DFT results

We ran HSE06-D3(BJ)//r2SCAN+rVV10 on the reaction CdBr* + F* + HBr(g) → CdBr2* + HF(g) at a top Cd atom (originally bonded to 7 F) on (111)-oriented CdF2 surface (1.50 nm² cell) (remark: not checked against measurements) and found that its ΔE_uptake of the ligand is -1.15 eV.
When the reaction Al(OCH3)* + CH3OH(g) → Al(OCH3)2* + H* (on O) at a top Al atom (originally bonded to 3 O) on amorphous Al2O3 at zero adsorbate coverage (1.11 nm² cell) is calculated with r2SCAN+rVV10 (remark: not checked against measurements; one patch of a glass that a learned potential made), the ΔE_uptake of the ligand is -2.03 eV.